Calculated properties

## freestanding polar orthorhombic (Pmn2_1) HfO2 (011) slab with 5 cation layers, indexed on a 3.4 × 5.1 × 3.8 Å cell, at -1.5% biaxial strain, bare, faces named by its polarization as cut
r²SCAN+rVV10 results
remark: not checked against measurements
in-plane stress along the cell's 6.71 Å edge (of the equally strained bulk crystal, positive if tensile): -5.43 GPa
in-plane stress perpendicular to the cell's 6.71 Å edge (of the equally strained bulk crystal, positive if tensile): -7.44 GPa
in-plane shear stress magnitude along the cell's 6.71 Å edge (of the equally strained bulk crystal): 0.00 GPa